DFT results

r2SCAN on HSE06 geometries gives a nearest-neighbor Cd_Ga–Ca_Ga pair in Ga1 N1 (charge +1, spin 3/2, about C1 symmetry, nucleus: Ga with 4 N at 1.92 to 1.96 Å, 1.96 Å from the atom with the most spin, the lower in isotropic coupling's size of 2 such) (remark: a state with opposed spins is lower; the ground state is unsure; the isotropic part lacks core polarization; in a test radical the isotropic part was over 25% off the all-electron value) a ⁶⁹Ga isotropic hyperfine coupling of -30.5 MHz and a dipolar hyperfine coupling T(⁶⁹Ga) (A∥ = A_iso + 2T) of 0.77 MHz. HISS predicts that a Ge dangling bond (backed by three O) near the interface of nitrided GeO2 on Ge(001) (5.1 Å into the amorphous GeO2 from interface 1, total charge 0, reaction: Ge• + HF → Ge-F + H) (remark: one path at one site in one model; the released atom ends up bonded, not free; an end point may not be fully relaxed; the path dips below its end; not checked against measurements) has an energy of reaction (final minus initial state) of -0.11 eV.